First-principles data

Compound; Symmetry; Case; Functional; Remark; Result
MgTe; F-43m, cubic; Mg self-interstitial; r²SCAN+rVV10 with HSE06 band edges; further charges may be stable; "(+2/+1) double donor level above the valence band 2.47 eV; (+2/+1) double donor level below the conduction band 0.86 eV; (+1/0) donor level above the valence band 2.77 eV; (+1/0) donor level below the conduction band 0.56 eV"
Al₂Ag₂Se₃S; C2, monoclinic; Al vacancy defect; HSE06; -; "(-2/-3) triple acceptor level above the valence band 1.62 eV; (-2/-3) triple acceptor level below the conduction band 0.88 eV"
In₂Ag₂Te₃S; C2, monoclinic; Sn substitutional on In; r²SCAN+rVV10 with HSE06 band edges; -; "(+1/0) donor level above the valence band 0.90 eV; (+1/0) donor level below the conduction band 0.17 eV; (0/-1) acceptor level above the valence band 1.03 eV; (0/-1) acceptor level below the conduction band 0.04 eV"
beta-La2WO6; P212121; Mg on La's site, site 4a at 0.24 0.05 0.17; r²SCAN with HSE06 band edges; -; "(+1/-1) transition level above the valence band 1.45 eV; (+1/-1) transition level below the conduction band 3.30 eV"